Computed values

Compound	Case	Method	Remark	300 °C reverse rate constant per site at unit coverages, log10(k/s⁻¹)
the reaction MoHCp(CO)* → MoCp(CO)* + H* on Mo(110)	-	harmonic transition-state theory on r2SCAN+rVV10//rev-vdW-DF2	the same calculation in rev-vdW-DF2 missed its lab check on barriers; close to its periodic image, so may depend on the cell's size	10.1
SiH4* → SiH3* + H* on Si-terminated C54-TiSi2(111) with 17.6 Ti/nm² preadsorbed	1.36 nm² cell	harmonic transition-state theory on r2SCAN+rVV10//rev-vdW-DF2	the same calculation in rev-vdW-DF2 missed its lab check on clean surfaces' barriers; the program warned about an electronic state; an adsorbed state may be short-lived; the saddle is mainly another motion than the bond's breaking	-10.2
the reaction Ru(cyclo[CCH2CH2CHCHCH2CH2CH])(CO)3* → Ru(CO)3* + cyclo[CCH2CH2CHCHCH2CH2CH]* on Ru(0001)	-	harmonic transition-state theory on RPBE//rev-vdW-DF2	the saddle is mainly another motion than the bond's breaking	8.2